First-principles data

rev-vdW-DF2//r2SCAN+rVV10 predicts that the etch step (*O)2SiF2 + HF(g) + HF(g) → (*O)SiF3 + *OH + HF(g) (HF breaking the Si-O back bond, with a second HF as the proton's relay) on amorphous SiO2 with 4.1 F per nm² (at the Si that starts bonded to F at 1.56, F at 1.58, O at 1.60 and O at 1.61 Å, whose 1.61 Å bond breaks, 1.45 nm² cell) (remark: r2SCAN+rVV10 missed its lab check on barriers; a lower adsorbed state, with the proton already passed, may exist; one patch of a glass that a learned potential made; one site of one small amorphous model; the surface is metastable, as it has a lower form) has an activation barrier relative to the adsorbed reactants of 0.67 eV and an overall Ea (max. rise from any state to a later one, incl. desorption) of 0.67 eV.
HSE06 on r2SCAN geometries gives an O atom (bonded to 1 In and 2 Ga; 2.40 Å from the defect) at interstitial H (charge -1; as a hydroxyl; nearest metals Ga at 2.5 Å, Ga at 2.5 Å, Ga at 2.8 Å, Ga at 2.9 Å and In at 3.0 Å) in InGaZnO₄ in the amorphous state (remark: such values missed their lab check; a learned potential made the glass; metals trap two of the electrons, and in HSE06 such forms are almost never as stable as charge +1; includes a lasting rearrangement of the glass) a ¹⁷O NMR quadrupolar coupling parameter C_Q of 6.22 MHz.